First-principles data

FeBe (Pm-3m), no spin by r2SCAN meta-GGA → ΔEf 0.3 eV/atom
Sc2ON (R-3m) by r2SCAN meta-GGA → ΔEf -2.8 eV/atom
kappa-Hf9Mo4Ge by r2SCAN meta-GGA → ΔEf -0.2 eV/atom
U4V2O13(SeO4)4 (P-1) by r2SCAN+D4 → ΔEf -2.0 eV/atom
NaBTeO5 (C2/c) by r2SCAN meta-GGA → ΔEf -1.7 eV/atom
Rb2NiSe2 (Immm) by r2SCAN meta-GGA → ΔEf -0.9 eV/atom
KMg2BiTe (Pnma) by HSE06+D3 → ΔEf -0.8 eV/atom
KAg3GaTa3O12 (P21/m) by DFT (PBEsol) → ΔEf -1.9 eV/atom
Ti2Sn2N (P63/mmc) by r2SCAN meta-GGA → ΔEf -0.8 eV/atom
In4SnSe3S (Pa-3) by r2SCAN+rVV10 → ΔEf -0.6 eV/atom
GeS (germanium monosulfide) (Pmc21) by r2SCAN meta-GGA → ΔEf -0.2 eV/atom; vs measured: GeS (Pnma): formation enthalpy -0.358 eV/atom (298 K)
La5Nd2O10 (R-3m) by r2SCAN meta-GGA → ΔEf -3.6 eV/atom
Cd8Al11Sn8As27 (I-4m2) by r2SCAN+rVV10 → ΔEf -0.3 eV/atom
Ca4SnAs4 (P-421c) by r2SCAN+rVV10 → ΔEf -1.1 eV/atom
Bi16HgZr15O56 (P1) by r2SCAN meta-GGA → ΔEf -2.5 eV/atom
ordered Na0.5Li0.5BiO3 (P-1) by HSE06 hybrid DFT → ΔEf -1.1 eV/atom